DFT results

When Cd on Ti's site in tetragonal SrTiO3 [I4/mcm] (net spin 0 μB at charge 0 and 1 μB at charge -1) is calculated with hybrid DFT (HSE06) (remark: one charge is never the lowest (negative U); one vibration describes it poorly; depends on the cell's size; may include a distortion of the host itself; from an extrapolated curve; such values missed their lab check), the Huang Rhys factor (charge 0, from the geometry of charge -1) is 39 and the Huang Rhys factor (charge -1, from the geometry of charge 0) is 110.
When S on O's site next to Zr on Si's site in alpha-quartz SiO2 [P3221] (net spin 1 μB at charge +1 and 0 μB at charge 0) is calculated with DD-r²SCAN (remark: it has rearranged away from the named sites; one vibration describes it poorly; such values missed their lab check), the Huang Rhys factor (charge +1, from the geometry of charge 0) is 66, the effective phonon energy (charge +1, along the +1/0 configuration coordinate) is 21 meV, the Huang Rhys factor (charge 0, from the geometry of charge +1) is 72, the effective phonon energy (charge 0, along the +1/0 configuration coordinate) is 18 meV, the emission width at 0 K (electron capture at charge +1) is 0.52 eV and the emission width at 0 K (hole capture at charge 0) is 0.52 eV.
When Sc on Ga's site next to interstitial F in wurtzite GaN [P63mc] (net spin 0 μB at charge +1 and 1 μB at charge 0) is calculated with DFT (r2SCAN) (remark: the same atoms are lower as another defect; one charge is never the lowest (negative U); one vibration describes it poorly; one charge would lose its carrier to a band; from an extrapolated curve; such values missed their lab check), the Huang Rhys factor (charge +1, from the geometry of charge 0) is 45 and the Huang Rhys factor (charge 0, from the geometry of charge +1) is 100.
We ran DD-r²SCAN on the V_O-C_O complex in sapphire (Al2O3) (μ_tot(q = +2) = 0 μB, μ_tot(q = +1) = 1 μB, q = +2 in a metastable atomic configuration) (remark: a lower electronic state was found; one vibration describes it poorly; such values missed their lab check) and found that its Huang Rhys factor (charge +2, from the geometry of charge +1) is 31, its effective phonon energy (charge +2, along the +2/+1 configuration coordinate) is 37 meV, its Huang Rhys factor (charge +1, from the geometry of charge +2) is 68, its effective phonon energy (charge +1, along the +2/+1 configuration coordinate) is 51 meV and its emission width at 0 K (hole capture at charge +1) is 0.56 eV.
We ran HISS on an O_i center in bixbyite Y2O3 (total magnetic moment 0 μB for q = +2 and 1 μB for q = +1) (remark: one vibration describes it poorly; from an extrapolated curve; such values missed their lab check) and found that its Huang Rhys factor (charge +2, from the geometry of charge +1) is 38.
When a N_O center in rutile GeO2 [P42/mnm, No. 136] (total magnetic moment 0 μB for q = +3 and 1 μB for q = +2) is calculated with DD-r²SCAN (remark: it has rearranged away from the named sites; one charge is never the lowest (negative U); the same atoms are lower as another defect; a lower electronic state was found; one vibration describes it poorly; such values missed their lab check), the Huang Rhys factor (charge +3, from the geometry of charge +2) is 41, the effective phonon energy (charge +3, along the +3/+2 configuration coordinate) is 52 meV and the effective phonon energy (charge +2, along the +3/+2 configuration coordinate) is 43 meV.